Calculated properties

[transition-state theory on rev-vdW-DF2//r2SCAN+rVV10] bare TiN(100), reaction Ru(dmbd)(CO)3 → Ru(dmbd)(CO)2* + CO* (Ru(dmbd)(CO)3 = tricarbonyl(2,3-dimethylbutadiene)ruthenium) at a full inhibitor layer of acetylacetone (enol) (bound by Hacac → C5H7O2* + ½ H2; 3.4 per nm²), less one molecule per cell,, 1.78 nm² cell, gas at 10 Pa (remark: not checked against measurements; its electronic state is in doubt; the product can fall back, so it assumes a further step that takes 1 s; with estimated vibrations): log10 of the net rate per site in s⁻¹, ignoring competing reactions (150 °C) = -16.8, log10 of the net rate per site in s⁻¹, ignoring competing reactions (250 °C) = -16.5, log10 of the net rate per site in s⁻¹, ignoring competing reactions (350 °C) = -16.5
[r2SCAN with semicore states] InGaZnO₄ in the amorphous phase, O atom (bonded to 1 In and 2 Ga at 1.85 to 2.10 Å) (the higher in coupling of 2 such), defect-free, melt-quenched sample 2 (remark: such values missed their lab check; a learned potential made the glass): quadrupole coupling C_Q of ¹⁷O = 5.19 MHz
[r2SCAN+rVV10] bare W(110), reaction [S]* + HfCp2Me2 → Me* + [S]Hf(C5H5)2Me* (HfCp2Me2 = bis(cyclopentadienyl)dimethylhafnium) at a full inhibitor layer of butanethiol (bound by BuSH → C4H9* + S* + ½ H2; 2.7 per nm²), 1.48 nm² cell (remark: not checked against measurements; from a constrained structure, not a true saddle): transition-state energy (relative to the separated reactants) = 1.02 eV, activation barrier (from the adsorbed state) = 1.80 eV
[rev-vdW-DF2] surface-hydroxylated α-Al₂O₃(0001) with bridge-bonded OH at an areal density of 15.3 nm⁻², band of the O-H stretch of hydrogen-bonded OH bonded to two Al (one mode per cell) at the reacting site before the step O-H* + MoF6 → O-MoF5* + HF, in-plane cell area of 1.4 nm²: mean length of the stretching bonds = 0.986 Å
[PBEsol ΔSCF on HSE06 geometries] SiO₂/Si₀.₇₅Ge₀.₂₅(001) system with the in-plane lattice parameter fixed to that of Si, O atom (bonded to 2 Si at 1.63 to 1.65 Å with an angle of 132°; 3.3 Å from the defect's centre; 1.8 Å into the amorphous SiO2 from the interface) at an O vacancy (charge 0; 0.3 Å into the Si0.75Ge0.25 from the interface) in a stack (remark: atoms' shifts narrowly missed their lab check; one small model of the interface; the alloy is an ordered stand-in): core-level O 1s binding-energy shift (relative to the mean line inside the amorphous SiO2 without the defect) = -0.77 eV, initial-state part of the O 1s shift (relative to the mean line inside the amorphous SiO2 without the defect) = 0.08 eV, final-state (screening) part of the O 1s shift (relative to the mean line inside the amorphous SiO2 without the defect) = -0.85 eV
[transition-state theory on ωB97M-V//r2SCAN+rVV10] β-Si3N4(0001) with 6.0 OH and 6.0 NH per nm², reaction BuSH → SBu* + H* (by S-H scission, opening one of the surface's Si-N bonds; BuSH = butanethiol), 1.50 nm² cell, gas at 10 Pa (remark: r2SCAN+rVV10 missed its lab check on sticking probabilities; a higher saddle may lie on the way; a lower path may exist; the product can fall back, so it assumes a further step that takes 1 s; the slab has a lower form; with estimated vibrations): log10 of the net rate per site in s⁻¹, ignoring competing reactions (150 °C) = -27.5, log10 of the net rate per site in s⁻¹, ignoring competing reactions (250 °C) = -25.1, log10 of the net rate per site in s⁻¹, ignoring competing reactions (350 °C) = -23.4, log10 of the net rate per site in s⁻¹, ignoring competing reactions (450 °C) = -22.2
[transition-state theory on r2SCAN+rVV10] a-TiO₂ with a surface OH coverage of 4.1 per nm², reaction O-H* + MoOCl4 → O-MoOCl3* + HCl, supercell area 1.46 nm², p_gas = 10 Pa (remark: not checked against measurements; one patch of a glass that a learned potential made; with estimated vibrations): Arrhenius activation energy of desorption of the gaseous product (250 °C) = 0.43 eV, log10 of the prefactor of desorption of the gaseous product in s⁻¹ (250 °C) = 15.9, log10 of the rate constant of desorption of the gaseous product in s⁻¹ (250 °C) = 11.8
[HSE06] wurtzite BeO (space group #186), interstitial Co atom (remark: a lower state may be missing; less sure for a partly filled d or f shell; a charge may not be stable; the host's gap may be too narrow; this method missed its lab check): transition level above valence band (-1/-2) = 8.62 eV, transition level below conduction band (-1/-2) = 0.94 eV, transition level above valence band (-2/-3) = 8.85 eV, transition level below conduction band (-2/-3) = 0.72 eV
[rev-vdW-DF2] CH₃CH₂CH₂C adsorbed on the Ru(101̄5) surface: shortest bond from adsorbate C to surface Ru = 2.13 Å, shortest bond from adsorbate H to surface Ru = 2.02 Å, longest C-C bond length within the adsorbate = 1.53 Å, C-H bond length within the adsorbate = 1.14 Å
[DLPNO-CCSD(T)/CBS//B3LYP-D4 plus ωB97M-V/SMD solvation] Si–N bond cleavage in SiH(NH₂)₂–NHSiH₃ (cluster model of H-rich nitride or polysilazane) by HF in aqueous solution, 3 added explicit waters, c(etchant) = 1 mol/L, along the associative path (remark: this method missed its lab check; the change with temperature is unreliable; probably overstates the barrier, as another protonated group would leave first; ωB97M-V's Si-N barriers are far below those from measured etch rates): log10 of the Eyring rate per bond in s⁻¹ (80 °C, 1 mol/L of etchant) = 2.9
[transition-state theory on HSE06-D3(BJ)//r2SCAN+rVV10] amorphous SiO2 with 4.1 OH per nm², reaction O-H* + Hf(NO3)4 → O-Hf(NO3)3* + HNO3 at a full inhibitor layer of bis(dimethylamino)dimethylsilane (bound by SiMe2(NMe2)2 + H* → SiC4H12N* + C2H7N; 2.1 per nm²), 1.45 nm² cell, gas at 10 Pa (remark: not checked against measurements; from a constrained structure, not a true saddle; one patch of a glass that a learned potential made; the slab has a lower form; with estimated vibrations): log10 of the net rate per site in s⁻¹, ignoring competing reactions (150 °C) = -9.1, log10 of the net rate per site in s⁻¹, ignoring competing reactions (250 °C) = -7.8, log10 of the net rate per site in s⁻¹, ignoring competing reactions (350 °C) = -6.9
[dielectric-dependent range-separated hybrid r2SCAN] Pd adatom defect in free-standing monolayer h-BN (remark: the conduction band edge is a weakly bound state; such values missed their lab check): transition level below conduction band (+1/0) = 6.15 eV, transition level below conduction band (0/-1) = 1.26 eV
[r2SCAN] Cu (space group #225), substitutional-interstitial Mg-O pair (Mg on the Cu site), separated by 4.07 Å, 1 host atom adjacent to both, 6 Cu around O, 108-site supercell (remark: not checked against measurements): binding energy (positive if they attract) = 0.020 eV
[PW6B95-D3(BJ)//ωB97X-D3(BJ)] reactant complex of the gas-phase reaction Ru(C2H5)Cp(CO)2 + Si(OH)4 → Ru(OSi(OH)3)(C2H5)(CO)2 + CpH, singlet; second reactant: a molecular model of a silanol, in a model with no Si-H; surface modeled: silica (remark: not checked against measurements): enthalpy at 298 K relative to the separated reactants = -26.0 kJ/mol
[ωB97M-V/C-PCM//B3LYP-D4] aqueous cleavage of the Ga-O bond of Ga(OH)2(H2O)-OZn(OH)(H2O)2 (a cluster model of an oxide of In, Ga, Zn or Sn, such as IGZO or ITO) by oxalic acid, pathway with the entering group first bound to the metal, at 1 M etchant with 3 more explicit waters (remark: this method missed its lab check; the vibrations don't confirm a saddle; includes the metal's uptake of water; the metal may hold too few waters; forms with a further bridge, which can be much lower, were left out): Gibbs energy of the first transition state relative to the separated reactants (Ga-O forms, 25 °C) = 4.3 kJ/mol
[HSE06 (partly with r2SCAN force constants) + T-matrix and Boltzmann transport] zinc-blende InAs (space group F-43m), Li on In's site, charge -2, no free-carrier scattering, 1e20 defects/cm³ (remark: the same calculation in r2SCAN missed its lab check on dopants that give free carriers; the defect's scattering is probably a little low; the change in the bonds probably reaches beyond the atoms calculated): mean phonon-defect scattering rate from the force-constant change alone (0.5 THz) = 0.15 ns⁻¹, mean phonon-defect scattering rate from the force-constant change alone (1 THz) = 5.7 ns⁻¹, mean phonon-defect scattering rate from the force-constant change alone (1.5 THz) = 56 ns⁻¹, mean phonon-defect scattering rate from the force-constant change alone (2 THz) = 42 ns⁻¹
[r2SCAN + transition-state theory] oxygen vacancy in amorphous indium–gallium oxide (In:Ga atomic ratio 1:5) (remark: a learned potential made the glass; not checked against measurements): standard deviation over samples of the activation energy of the defect's diffusivity (charge +2, 100 to 400 °C) = 0.24 eV
[B2GP-PLYP-D3(BJ)//ωB97X-D3(BJ)] gaseous Al(NCO)2, name: bis(isocyanato)aluminium (remark: not checked against measurements): vertical ionization energy = 8.65 eV, adiabatic ionization energy = 7.58 eV, vertical electron affinity = 1.75 eV, adiabatic electron affinity = 2.31 eV, anion vertical detachment energy = 2.86 eV
[scalar-relativistic r2SCAN] an isolated pair of neutral Ni and Re atoms, lowest electronic state found, the interaction energy over the bare nuclei's repulsion (remark: not checked against measurements): screening function (0.35 Å apart) = 0.0865, screening function (0.4 Å apart) = 0.0666, screening function (0.45 Å apart) = 0.0522, screening function (0.5 Å apart) = 0.0416, screening function (0.6 Å apart) = 0.0266, screening function (0.7 Å apart) = 0.0168
[PBEsol on r2SCAN+rVV10 geometries] shorted PbTiO₃-based FeCAP (P4mm phase, (001) orientation) with Pd(001) electrodes, 16 cation planes thick, ending in TiO2 below and PbO above, fcc Pd strained to fit the film, abrupt single-domain model, at the top electrode (remark: the same calculation in r2SCAN+rVV10 missed its lab check; carriers spilled into the film in r2SCAN+rVV10, so barriers and fields reflect a pinned band edge, not the interface; includes any change in the interface's bonding): change in the electron barrier on polarization switching (pointing away from the electrode minus toward it) = 0.70 eV
[LC-ωPBE-D3(BJ)/SMD//B3LYP-D4] Si–O bond cleavage in Si(OH)₃-OSiH₃ (a cluster model of SiO₂) by HCl in aqueous solution, associative reaction path, 1 M etchant as a preformed complex, 3 added explicit waters (remark: this method missed its lab check): Gibbs energy barrier at 25 °C (largest rise from the reactants or any minimum reached first) = 89.1 kJ/mol, log10 of the Eyring rate per bond in s⁻¹ (25 °C, 1 mol/L of preassociated etchant) = -2.8
[HSE06 ΔSCF] HfO2/SiO2 on Si(001) (model 2), Si atom (bonded to 4 O at 1.60 to 1.63 Å; 2.2 Å into the amorphous SiO2 from the Si/SiO2 interface at the channel's lower face) in a stack (remark: atoms' shifts narrowly missed their lab check; one small model of the interface; the frozen core made Si's shifts 12% too large in test molecules; includes this model's interface dipole): core-level Si 2p binding-energy shift (relative to the mean line inside the Si) = 3.66 eV
[ωB97X-D3(BJ)] gaseous GaMe3(NCMe)⁻, doublet, anion of: (acetonitrile)trimethylgallium: Ga-C distance (center to ligand) = 2.018 Å, Ga-N distance = 1.997 Å, C-Ga-C angle = 113 degrees, smallest C-Ga-N angle = 104 degrees, largest C-Ga-N angle = 108 degrees
[HSE06] 4H-SiC (space group P63mc), Ir on Si's site, in its lowest form at each charge (remark: not checked against measurements): change in formation energy at a hydrostatic volume change of -1.5% (charge 0) = 131 meV, change in formation energy at a hydrostatic volume change of +1.5% (charge 0) = -125 meV, change in formation energy at -2% biaxial strain in the (001) plane (charge 0) = 192 meV, change in formation energy at +2% biaxial strain in the (001) plane (charge 0) = -189 meV, change in formation energy at -1% strain under uniaxial stress along [100] in the most favourable orientation (charge 0) = 35 meV, change in formation energy at +1% strain under uniaxial stress along [100] in the most favourable orientation (charge 0) = -40 meV